thermal ALD of Rh on Rh(111) from Rh(Me-amd)(CO)2, then chd (doses: 10 Pa for 2 s then 100 Pa for 10 s, with 5 s purges, Me-amd: N,N'-dimethylacetamidinate, chd: 1,3-cyclohexadiene) was studied in a mean-field microkinetic model on RPBE//rev-vdW-DF2 (worse than guessing on published processes) (remark: this model missed its lab check; the model has no sink for the precursor's carbon, so any that stays limits growth; self-limited growth, with solid C favoured; not yet steady; growth that counts as self-limited may still rise with the dose), where its net Rh growth per cycle (200 °C) equals 0.25 atoms/nm², its net Rh growth per cycle (300 °C) equals 1.8 atoms/nm² and its net Rh growth per cycle (400 °C) equals 2.1 atoms/nm².